DFT results

Ca2Cu3Ga [P63/mmc]; PET-MAD-S 1.6 (machine-learned potential); lowest zone-center optical phonon frequency (negative if imaginary) 78.02 cm⁻¹
tetragonal Ir<sub>8</sub>Fe [I4/mmm]; DFT-PBEsol; lowest zone-center optical phonon frequency (negative if imaginary) 119.4 cm⁻¹
hexagonal GaNaSi [P6<sub>3</sub>/mmc]; DFT-PBEsol; lowest zone-center optical phonon frequency (negative if imaginary) 50.04 cm⁻¹
monoclinic Al<sub>2</sub>B<sub>2</sub>N<sub>3</sub>As [Cm]; DFT-PBEsol; lowest zone-center optical phonon frequency (negative if imaginary) 26.33 cm⁻¹
rhombohedral Zn<sub>3</sub>Mg<sub>2</sub>S<sub>4</sub>Te [R3m]; DFT-PBEsol; lowest zone-center optical phonon frequency (negative if imaginary) 23.96 cm⁻¹
rhombohedral Ga<sub>5</sub>N<sub>2</sub>As<sub>2</sub>Sb [R3m]; DFT-PBEsol; lowest zone-center optical phonon frequency (negative if imaginary) 35.14 cm⁻¹
orthorhombic MoW<sub>2</sub>Nb<sub>2</sub>Ta [Cmmm]; DFT-PBEsol; lowest zone-center optical phonon frequency (negative if imaginary) 62.84 cm⁻¹
orthorhombic FeZr<sub>3</sub>N [Cmcm]; DFT-PBEsol; lowest zone-center optical phonon frequency (negative if imaginary) 113.0 cm⁻¹